First-principles data

formula; symmetry; system; functional; work function [eV]
Pt5In(010) surface; Cmmm; 6.0 Å thick; r2SCAN-L; 5.39